Calculated properties

Within r2SCAN ΔSCF on r2SCAN+rVV10 geometries, a Cl atom (in BCl; bonded to B; accepting an H bond from O) of the adsorbed product of the step O-H* + O-BCl2* → (O)2BCl* + HCl (earlier: BCl3 binds at O-H and loses Cl as HCl) on (101)-oriented α-cristobalite SiO$_2$ with a single-silanol surface concentration of 4.9 × 10¹⁴ cm⁻² (at a coverage of 0.61/nm²) (remark: not checked against measurements; the product may have lower forms) is found to have a ΔBE(Cl 2p3/2) vs. Cl bonded to B in BCl$_3$(g) of -1.02 eV, a ΔBE_initial(Cl 2p3/2) vs. Cl bonded to B in BCl$_3$(g) of -0.42 eV and a Cl 2p3/2 core-level shift minus its initial-state part, relative to Cl bonded to B in gas-phase BCl$_3$ of -0.60 eV.
Within HSE06 ΔSCF on r2SCAN+rVV10 geometries, a Cl atom (bonded to Mo, and to Y of the surface; Cl-Mo 2.67 Å, Cl-surface Y 2.77 Å) of intact adsorbed MoO2Cl2 on bare bixbyite Y2O3(111) (coverage 0.52 per nm²) (remark: not checked against measurements; partly dissociated, with a bond stretched by over 18%; at best metastable, as a reacted form is lower) is found to have a ΔBE(Cl 2p3/2) vs. Cl bonded to Mo in MoO$_2$Cl$_2$(g) of -3.10 eV.
Within PBEsol ΔSCF on r2SCAN+rVV10 geometries, a Cl atom (in ClOS; bonded to S, and to Hf of the surface) of reacted SOCl2 (split into ClOS (on Hf and O) and Cl (on Hf)) on clean (-111) face of HfO$_2$ in the monoclinic phase (at a coverage of 0.76/nm²) (remark: not checked against measurements; other products may be lower) is found to have a ΔBE(Cl 2p3/2) vs. Cl bonded to S in SOCl$_2$(g) of -2.29 eV.
Within PBEsol ΔSCF on r2SCAN+rVV10 geometries, a Cl atom (bonded to Si, and to Cu of the surface) of intact adsorbed SiMe3Cl on pristine Cu$_2$O (111) facet (at a coverage of 0.81/nm²) (remark: not checked against measurements; another termination may be more stable; the surface is metastable, as it has a lower form; includes a rearrangement of the slab; at best metastable, as a reacted form is lower) is found to have a ΔBE(Cl 2p3/2) relative to gas-phase (CH3)3SiCl (Cl bonded to Si) of 0.19 eV.
A Cl atom (bonded to W) of intact adsorbed WCl5 on clean Rh(111) (at a coverage of 1.01/nm²) was studied in PBEsol ΔSCF on r2SCAN+rVV10 geometries (remark: not checked against measurements; includes a rearrangement of the slab; may be in another magnetic state; at best metastable, as a reacted form is lower; a charge-transfer final state, so the main line may lie higher), where its Cl 2p3/2 binding energy shift relative to Cl bonded to H in gas-phase HCl (work function of the adsorbate-free surface added) equals -4.33 eV.
A Cl atom (bonded to 2 In of the surface) of reacted ZrCl4 (split into Cl3Zr (on In and O) and Cl (on In)) on clean bixbyite In$_2$O$_3$(111) surface (at a coverage of 0.56/nm²) was studied in PBEsol ΔSCF on r2SCAN+rVV10 geometries (remark: not checked against measurements; other products may be lower), where its ΔBE(Cl 2p3/2) vs. Cl bonded to Zr in ZrCl$_4$(g) equals -2.64 eV.
Within RPBE ΔSCF on r2SCAN+rVV10 geometries, a Cl atom (in ClTi; bonded to Ti, and to W of the surface) of the adsorbed product of the step TiCl2* → TiCl* + Cl* (earlier: TiCl4 dissociates at its bond to Cl, then the fragment gives Cl to the face) on bare W(110) (coverage 0.88 per nm²) (remark: not checked against measurements; the product may have lower forms) is found to have a Cl 2p3/2 binding energy shift relative to Cl bonded to Ti in gas-phase TiCl$_4$ (work function of the adsorbate-free surface added) of -2.24 eV.
A Cl atom (bonded to 4 Ta of the surface) of reacted TaCl5 (split into Cl3Ta (on Ta) and 2 × Cl (on Ta)) on clean Ta(110) (at a coverage of 0.81/nm²) was studied in PBEsol ΔSCF on r2SCAN+rVV10 geometries (remark: not checked against measurements; other products may be lower), where its ΔE$_B$(Cl 2p3/2) + Φ(adsorbate-free surface), relative to the average over 5 Cl bonded to Ta in gaseous TaCl$_5$ equals -1.19 eV.
A Cl atom (bonded to Si of the surface) of reacted SiH2Cl2 (split into ClH2Si (on N) and Cl (on Si)) on pristine (10-10) facet of β-phase Si$_3$N$_4$ (at a coverage of 0.76/nm²) was studied in PBEsol ΔSCF on r2SCAN+rVV10 geometries (remark: not checked against measurements; other products may be lower), where its ΔBE(Cl 2p3/2) vs. Cl bonded to Si in SiH$_2$Cl$_2$(g) equals -1.09 eV.
A Cl atom (bonded to Ti of the surface; one of 2 alike) of reacted SOCl2 (split into OS (on Ti) and 2 × Cl (on Ti)) on pristine TiN (100) facet (at a coverage of 0.86/nm²) was studied in r2SCAN ΔSCF on r2SCAN+rVV10 geometries (remark: not checked against measurements; other products may be lower), where its Cl 2p3/2 binding energy shift relative to Cl bonded to S in gas-phase SOCl$_2$ (work function of the adsorbate-free surface added) equals -5.90 eV, its Cl 2p3/2 BE shift, initial-state part (adsorbate-free surface WF added, reference: Cl bonded to S in gas-phase SOCl$_2$) equals -3.70 eV and its Cl 2p3/2 BE shift due to final-state effects, referenced to Cl bound to S in SOCl$_2$ vapor (WF of the adsorbate-free surface added to the BE) equals -2.20 eV.
Within r2SCAN ΔSCF on r2SCAN+rVV10 geometries, a Cl atom (bonded to Si, and to Mo of the surface; one of 2 alike) of intact adsorbed SiMeCl3 on clean Mo(110) (at a coverage of 0.89/nm²) (remark: not checked against measurements; at best metastable, as a reacted form is lower) is found to have a core-level Cl 2p3/2 binding-energy shift (relative to Cl bonded to Si in gaseous SiMeCl3, after adding the adsorbate-free surface's work function) of -0.96 eV, an initial-state part of the Cl 2p3/2 shift (relative to Cl bonded to Si in gaseous SiMeCl3, after adding the adsorbate-free surface's work function) of 1.63 eV and a final-state (screening) part of the Cl 2p3/2 shift (relative to Cl bonded to Si in gaseous SiMeCl3, after adding the adsorbate-free surface's work function) of -2.59 eV.